Within HSE06 ΔSCF on r²SCAN+rVV10 geometries, a surface Ge atom (bonded to 3 Ge, and to F of the adsorbate; 0.5 Å below the adsorbate-free surface's top heavy atom; one of 2 alike) beside the adsorbed product of the step WF5* → WF4* + F* (earlier: WF6 dissociates at its bond to F) on p(2×2) asymmetric-dimer reconstruction of clean Ge(100) (coverage 0.78 × 10¹⁴ cm⁻²) (remark: its lab check passed, but had no case like this; a 3p hole stands in for the 3d one; the product may have lower forms; less sure, as electrons probably drifted into a level that the hole pulls down) is found to have a core-level Ge 3d5/2 binding energy (from the vacuum level of the adsorbate-free surface, calibrated to one measured line) of 34.23 eV and a core-level Ge 3d5/2 binding-energy shift (relative to the substrate's own line) of 0.41 eV.